amorphous indium zinc oxide with an atomic In:Zn ratio of 1:5, O atom (bonded to 4 Zn; 3.56 Å from the defect) at interstitial H (charge -1; as a hydroxyl; nearest metals Zn at 2.3 Å, Zn at 2.5 Å, Zn at 2.5 Å, Zn at 2.5 Å and In at 2.8 Å) | HSE06 on r²SCAN geometries (remark: such values missed their lab check; a learned potential made the glass; it may ionize in a larger cell; metals trap two of the electrons, and in HSE06 such forms are almost never as stable as charge +1; includes a lasting rearrangement of the glass) | ¹⁷O C_Q 2.71 MHz
ZrSiO4 (space group I41/amd), phosphorus–aluminum complex (P(Si)–Al(Si)), most stable configuration of each charge state | HSE06 hybrid DFT (remark: the pair may not be bound; not checked against measurements) | V_rel (q = -2, E_F = VBM) 11.3 Å3 | relaxation volume in charge state -2 with the Fermi level at the conduction band minimum 2.5 Å3 | slope of defect formation energy vs. (001) biaxial tensile strain, charge state -2, Fermi level at VBM -72 meV/% | lowest slope of formation energy vs. tensile strain among defect orientations, uniaxial stress along [100], charge -2, Fermi level at the valence band maximum -46 meV/% | maximum strain derivative of the defect formation energy over orientations, uniaxial tension along [100], charge state -2, Fermi level at the VBM -23 meV/%
a-MgAl2O4, one triplet O2 molecule, at rest in the lowest-energy site of one cell, centered 2.6 Å from the nearest atom of the pristine glass, shortest contact O–Mg 2.45 Å | r²SCAN+rVV10 (remark: a learned potential made the glass; the search can miss sites where the gas takes an electron or reacts) | overall charge on the molecule by Bader partitioning -0.15 e | on-molecule spin as a fraction of the free-molecule spin (S/S_free) 0.95 | bond distance within the molecule 1.223 Å | Δr_max of the host atoms 0.12 Å | strain energy of the glass network 0.10 eV
hexagonal MoTe2, gold interstitial (Au(i)), atoms exchanged with reservoirs of the pure elements | HSE06 hybrid DFT (remark: a lower state may be missing; not checked against measurements) | defect formation energy at mid-gap 1.64 eV | preferred defect charge q with the electron chemical potential at mid-gap 1 e | defect formation energy at the valence band maximum (q = +1) 1.03 eV | defect formation energy at the valence band maximum (q = -1) 3.07 eV
amorphous oxide with a metal composition of In:Ga:Zn = 5:1:6, O atom (bonded to 1 In, 1 Ga and 1 Zn; 2.90 Å from the defect) at an O vacancy holding one H (charge -1; as H on metal; the missing O was bonded to 2 In and 1 Ga; nearest metals Ga at 1.6 Å, In at 1.7 Å, In at 2.4 Å, Zn at 3.3 Å and Zn at 3.7 Å) | HSE06 on r²SCAN geometries (remark: such values missed their lab check; a learned potential made the glass; it may ionize in a larger cell; metals trap two of the electrons, and in HSE06 such forms are almost never as stable as charge +1) | ¹⁷O C_Q 4.93 MHz
(100) surface of β-ZrF4 with one ZrF4 unit added, added Zr atom (originally bonded to 6 F) carrying 2 dmae (the surface has 2 F fewer; dmae = 2-dimethylaminoethoxide), simulation cell with a 1.54 nm² cross-section parallel to the surface | r²SCAN+rVV10 | QTAIM charge of the Zr atom 2.73 e | net Bader charge of all ligands -0.86 e | outward displacement of the Zr atom 1.00 Å | shortest zirconium–surface bond length 2.13 Å | CN of Zr to the surface (remaining bonds, excluding ligands) 2
a regular As-As bond with added F near the interface of Al2O3 on As-terminated GaAs(001), 1.0 Å into the GaAs from interface 1, the upper As-terminated (001) face of GaAs against Al2O3 | HSE06 hybrid DFT (remark: one site in one model; the passivant doesn't stay bonded at the defect; the defect moves or rebonds away from this site) | net spin polarization N↑ − N↓ in charge state -1 0.00 μ_B | shortest bond length of the F atom, to Al, charge state -1 1.643 Å | q_IAO(F), charge state -1 -0.57 e
a shorted capacitor of wurtzite AlN (0001) between Ti-ended TiN(111) electrodes, 8 cation planes thick, rock-salt TiN strained to fit the film, abrupt single-domain model, with 1/3 N removed for each outermost cation at its top interface, at the bottom electrode | spin-polarized r²SCAN+rVV10 on geometries relaxed without spin (remark: the same calculation in r2SCAN+rVV10 missed its lab check; sensitive to spin; includes any change in the interface's bonding) | n-type Schottky barrier for P away from the electrode relative to P toward it -0.19 eV
ordered Hf0.5Zr0.5O2 (space group Pc), strontium–nitrogen complex (Sr(Hf)–N(O)), polar orthorhombic phase, Hf and Zr in alternate (001) planes, charge +1, on the O site with 2 Hf at 2.04 to 2.13 Å and 1 Zr at 2.17 Å, atom: N with 2 O at 1.46 to 1.47 Å, 1 Zr at 2.20 Å, 1 Sr at 2.41 Å and 1 Hf at 2.54 Å, part of the defect | r2SCAN meta-GGA | ground-state Bader charge of N -0.28 e
Ge(100)-(2×1) with coadsorbed SH and H (one pair per dimer, all SH along one edge of the dimer row), gain peak (mostly the antisymmetric C-H stretch of CH3 bonded to N; the lower in wavenumber of 2 such) in the infrared difference spectrum (after less before, reacting groups only, field normal to the surface, 20 cm-1 line width) of the step S-H* + Hf(NMe2)4 → S-Hf(NMe2)3* + HNMe2, cell covering 1.3 square nanometres | r²SCAN+rVV10 (remark: the product may have lower forms) | harmonic vibrational frequency 2984 cm-1
clean monoclinic ZrO2(-111), ordered monolayer of the sulfonic acid C10H5F17O3S (R-SO3H → RSO3* + H*, R = 1H,1H,2H,2H-perfluorodecyl, H* on a surface anion), Γ = 2.25 molecules nm⁻², 1/cell | rev-vdW-DF2 | no. of gauche bonds in tails 0 per cell | average number of bonds to the surface 2 per molecule | avg. bond length, adsorbate O to substrate Zr 2.25 Å
diamond cubic Si (space group Fd-3m), Au on Si's site next to interstitial vanadium (V, which isn't a vacancy), net spin 2 μB at charge 0 and 3 μB at charge -1 | DD-r²SCAN | generalised configuration coordinate offset ΔQ between the 0 and -1 charge states 1.19 amu^½ Å | maximum atomic displacement between charge states 0 and -1 0.09 Å
AlN(10-10), with one NH2 on each top Al and one H on each top N, band of the antisymmetric Si-C stretch of CH3 bonded to Si (mixed with the rock of CH3 bonded to Si; 2 modes per cell) at the reacting site after the step N-H* + SiMe3(NMe2) → N-SiMe3* + HNMe2, 0.9 nm² cell | r²SCAN+rVV10 (remark: not checked against measurements; the product may have lower forms) | infrared band strength per cell for out-of-plane polarisation 1.1 km/mol
additional S atom in a-TaN, one model cell, saddle point controlling the easiest unbounded migration path, neighbouring N (1.61 Å) and Ta (2.33, 2.34, 2.80 Å), no ZPE | r2SCAN meta-GGA (remark: not checked against measurements; the glass itself settled at a site, which makes this unsure; the glass itself settled at a saddle, which makes this unsure; a most stable site has a host atom moved to another place, and a lower one may have been missed; one hop may have a higher saddle; for H in metallic glasses such barriers are mostly above the measured ones; a learned potential made the glass) | diffusion activation energy 5.68 eV
amorphous gallium zinc oxide with an atomic Ga:Zn ratio of 5:1, Ga atom (bonded to 4 O at 1.80 to 1.90 Å) (the lower in coupling of 2 such), quenched structure 3, no defects | HSE06 on r²SCAN geometries (remark: such values missed their lab check; a learned potential made the glass) | C_Q(⁷¹Ga) -16.0 MHz
ordered Ga0.875Al0.125As (space group F-43m), chromium interstitial (Cr(i)), atomically ordered alloy | DD-RSH-CAM (remark: a lower state may be missing; spin-orbit coupling matters here, and is left out; less sure for a partly filled d or f shell; a charge may not be stable; this method missed its lab check) | double donor level (+2/+1) above E_v 0.14 eV | double donor level (+2/+1) below E_c 1.57 eV
GaP, gallium self-interstitial (Ga(i)), total magnetic moment 1 μB for q = +2 and 0 μB for q = +1, metastable configuration at q = +1 | HSE06 hybrid DFT (remark: such values missed their lab check) | emission FWHM at 0 K for electron capture in charge state +2 0.15 eV | emission bandwidth at 0 K for hole capture by a center of charge +1 0.16 eV
gaseous V(tBu)Cl3⁻, triplet, rearranged, anion of: (tert-butyl)trichlorovanadium | ωB97X-D3(BJ) | net atomic charge of vanadium in the Hirshfeld scheme 0.26 e | Hirshfeld charge per Cl atom -0.32 e | Hirshfeld spin on V 1.88 | Hirshfeld spin population per Cl atom 0.05
ZnO, lithium–lithium complex (Li(Zn)–Li(Zn)), charge -1, spin 1/2, about C1 symmetry, nucleus: Zn with 4 O at 1.93 to 1.99 Å, 3.55 Å from the atom with the most spin | PBEsol on HSE06 geometries | ⁶⁷Zn electric quadrupole coupling e²qQ/h -8.88 MHz | site spin magnetisation (Voronoi-cell integration) 0.003 electrons
Ta(CH3)2Cl adsorbed on Al-terminated Al3Ta(110) precovered with 2.9 C2H5 per nm², 1.4 nm² cell | rev-vdW-DF2 | Bader charge on the adsorbate (net) -1.07 e | work-function difference between the surface with and without the adsorbate -0.43 eV | highest adsorbate normal-mode frequency (harmonic approximation) 2986 cm-1
OH/4H-SiC(0001) (1 ML, Si on-top sites), band of the O-H stretch of weakly hydrogen-bonded OH bonded to Hf and Si (one mode per cell) at the reacting site after the step O-H* + HfCl4 → O-HfCl3* + HCl, cell covering 1.0 square nanometres | r²SCAN+rVV10 (remark: an idealized termination; the product may have lower forms) | harmonic vibrational frequency 3584 cm-1 | harmonic vibrational frequency upon H-to-D isotopic substitution 2608 cm-1
bare Ta(110) slab, W atom (in Cl4W; bonded to 4 Cl, and to 4 Ta of the surface) of the adsorbed product of the step WCl5 → WCl4* + Cl*, surface coverage 0.81 nm⁻² | RPBE ΔSCF on r²SCAN+rVV10 geometries (remark: not checked against measurements; the product may have lower forms; less sure for a transition metal in a compound) | XPS chemical shift of W 4f7/2 vs. W bonded to 6 F in WF6(g) (adsorbate-free surface work function added) -9.40 eV
rock-salt PbSe (space group Fm-3m), interstitial As, with the pure elements as reservoirs | r²SCAN+rVV10 with HSE06 band edges (remark: a lower state may be missing; not checked against measurements) | defect formation energy at mid-gap 2.61 eV | preferred defect charge q with the electron chemical potential at mid-gap 1 e
amorphous oxide with a metal composition of In:Ga:Zn = 1:3:2, Ga atom (bonded to 5 O; 3.22 Å from the defect) at an O vacancy (charge 0; the missing O was bonded to 1 Ga and 3 Zn; nearest metals Zn at 1.2 Å, Ga at 1.4 Å, Zn at 3.0 Å, Zn at 3.2 Å and Ga at 3.2 Å) | HSE06 on r²SCAN geometries (remark: such values missed their lab check; a learned potential made the glass; includes a lasting rearrangement of the glass) | C_Q(⁷¹Ga) -16.5 MHz
α-cristobalite SiO2(101) surface with 4.9 single silanol groups per nm², N atom (in a molecule with no bond to the surface; bonded to H and 2 C; accepting an H bond from O, donating an H bond to O) of intact adsorbed HNEtMe, surface coverage 0.61 nm⁻² | HSE06 ΔSCF on r²SCAN+rVV10 geometries (remark: not checked against measurements; at best metastable, as a reacted form is lower) | core-level N 1s binding-energy shift (relative to N bonded to H and 2 C in gaseous HNEtMe) 0.83 eV
the reaction Ni(PF3)4* → Ni(PF3)3* + PF3* on Al/Ni-terminated NiAl(110) precovered with 7.3 CH3 per nm², 1.64 nm² cell | optB88-vdW//rev-vdW-DF2 (remark: the same calculation in rev-vdW-DF2 missed its lab check on clean surfaces' barriers) | intrinsic activation energy of the surface step, from the adsorbed reactant 1.26 eV | transition-state energy referenced to the vapor-phase reactant 0.56 eV | difference in gas-referenced transition-state energy between the covered and clean surfaces (covered − clean) -0.01 eV
PtSSe/SnS2 van der Waals bilayer sliding from AbC AbC to AbC BcA stacking, upper PtSSe layer with S facing SnS2, Se facing vacuum and Pt in between, stacking sequence read from the bottom up, capital letters denote anions, lattice-matched by strain | optB86b-vdW (remark: not checked against measurements) | lattice constant a 3.646 Å | change in the electrostatic potential step (top vacuum minus bottom vacuum) 108.7 mV | reversible 2D polarisation P_⊥ (half the absolute change in perpendicular dipole moment per unit area) 0.481 pC/m
aqueous cleavage of the Si-Si bond of SiH(OSiH3)2-SiH3 (a cluster model of silicon's native oxide) by F⁻ with NH4⁺, explicit solvation by 3 extra waters, 1 molar etchant in preassociated form, associative channel | r²SCAN-D4/SMD//B3LYP-D4 (remark: this method missed its lab check) | Gibbs free energy change from the separated reactants to the product complex at 25 °C -86.0 kJ mol⁻¹
Ag (space group Fm-3m), in tension along [100], other stresses relaxed | r2SCAN meta-GGA | ΔV/V_0 at 1% tensile strain 0.1 % | ΔV/V_0 at 2.5% tensile strain 0.4 % | ΔV/V_0 at 5% tensile strain 1.0 % | ΔV/V_0 at 7.5% tensile strain 1.9 % | ΔV/V_0 at 10% tensile strain 2.8 %
the reactant complex of the gas-phase ligand exchange MoHCl3 + SiH4 → MoH2Cl2 + SiH3Cl, triplet | ωB97X-D3(BJ) | r(Si–Cl) for the bond made in the reaction 3.46 Å | MBO(Si–Cl) for the bond formed during the reaction 0.00
transition state of the first step in aqueous-phase Hf-O cleavage of the HfO2 model compound Hf(OH)3-OHf(OH)3 by F⁻, 2 further explicit waters, etchant at 1 mol/L, a path on which the metal first binds the new group; at this point: Hf-F forms | ωB97M-V/SMD//B3LYP-D4 | Wiberg bond order between the central Hf and the leaving O 0.79 | IAO charge on the central Hf atom 1.74 e | IAO-derived partial atomic charge on the O being displaced -0.89 e | Wiberg index for the partially formed Hf-F bond 0.11
amorphous indium zinc oxide with an atomic In:Zn ratio of 2:1, O atom (bonded to 4 In; 3.62 Å from the defect) at an O vacancy holding one H (charge +1; as H on metal; the missing O was bonded to 2 In and 1 Zn; nearest metals Zn at 1.8 Å, In at 2.1 Å, In at 2.6 Å, In at 3.7 Å and Zn at 3.8 Å) | HSE06 on r²SCAN geometries (remark: such values missed their lab check; a learned potential made the glass; includes a lasting rearrangement of the glass) | ¹⁷O C_Q -1.58 MHz